Calculated properties

Crystal, Theory, Remark, Cahill-Pohl minimum thermal conductivity at 300 K [W/(m K)], Cahill-Pohl minimum thermal conductivity at high temperature [W/(m K)], Longitudinal speed of sound [km/s], Transverse speed of sound [km/s]
amorphous zinc gallium germanium oxide (Zn0.66Ga0.17Ge0.17O1.255), r2SCAN+rVV10, a learned potential made the glass, 0.95, 1.1, 5.07, 2.53
amorphous tin tungsten indium oxide (Sn0.75W0.13In0.12O2.07), r2SCAN+rVV10, a learned potential made the glass, 0.93, 1.0, 5.04, 2.63
amorphous In71W16Zn13 oxide, r2SCAN+rVV10, a learned potential made the glass, 0.83, 0.91, 4.57, 2.28
amorphous lanthanum aluminum zirconium oxide (La0.53Al0.41Zr0.06O1.53), r2SCAN+rVV10, a learned potential made the glass, 0.88, 0.98, 5.20, 2.64
amorphous Si82Zn18 oxide, r2SCAN+rVV10, a learned potential made the glass, 0.97, 1.1, 5.36, 3.17
"amorphous Se-Te-Ge (28 at.% Te and 27 at.% Ge, balance Se)", r2SCAN+rVV10, a learned potential made the glass; its conductivities tend to be high, 0.24, 0.24, 2.11, 1.13
amorphous hafnium barium lanthanum oxide (Hf0.55Ba0.39La0.06O1.58), r2SCAN+rVV10, a learned potential made the glass, 0.65, 0.70, 3.96, 2.04
amorphous Si oxynitride with 11% N, r2SCAN+rVV10, a learned potential made the glass; the cells have voids, 1.1, 1.3, 6.46, 3.80
"amorphous Ge-S-Se-Si (30 at.% S, 29 at.% Se and 8 at.% Si, balance Ge)", r2SCAN+rVV10, a learned potential made the glass; its conductivities tend to be high, 0.36, 0.37, 2.83, 1.56
amorphous aluminum lutetium hafnium oxide (Al0.46Lu0.38Hf0.16O1.58), r2SCAN+rVV10, a learned potential made the glass, 0.97, 1.1, 5.08, 2.74
amorphous zinc silicon oxide (Zn0.73Si0.27O1.27), r2SCAN+rVV10, a learned potential made the glass, 0.95, 1.1, 5.11, 2.59
amorphous tantalum hafnium aluminum zirconium oxide (Ta0.4Hf0.28Al0.16Zr0.16O2.12), r2SCAN+rVV10, a learned potential made the glass, 0.92, 1.0, 4.81, 2.56
"amorphous Se-Ge-Sb (31 at.% Ge and 16 at.% Sb, balance Se)", r2SCAN+rVV10, a learned potential made the glass; its conductivities tend to be high, 0.31, 0.32, 2.54, 1.36
"amorphous As-Se-In (35 at.% Se and 17 at.% In, balance As)", r2SCAN+rVV10, a learned potential made the glass; its conductivities tend to be high, 0.33, 0.34, 2.64, 1.40
amorphous Hf13.8Zr12.8La8.9O60.7N3.9, r2SCAN+rVV10, a learned potential made the glass, 0.86, 0.95, 4.86, 2.47
amorphous 69.6SnO2–21.7WO3–8.7Al2O3 (mol%), r2SCAN+rVV10, a learned potential made the glass, 0.89, 0.98, 4.62, 2.58